With r²SCAN, we obtain for Ti4Mn2FePd in I-4m2 (remark: doubtful: it includes the strain energy of another functional's geometry) a ΔE_mix vs. P4/mmm Ti4Mn3Pd and P4/mmm Ti4Fe3Pd of -10.19 meV/atom.